Simulation summary

| Formula | Method | d_min(Bi-H), central atom to ligand [Å] | r_max(Bi–H), central atom to ligand [Å] | R(Bi-N), central atom-ligand [Å] | IAO atomic charge at the Bi centre [e] | QTAIM atomic charge q(Bi) at the central atom [e] |
|---|---|---|---|---|---|---|
| gaseous BiH2(NEtMe) | PBE0-D3(BJ) | 1.788 | 1.810 | 2.153 | 0.57 | 1.06 |
| gaseous BiH2(NMe2) | PBE0-D3(BJ) | 1.789 | 1.809 | 2.143 | 0.58 | 1.06 |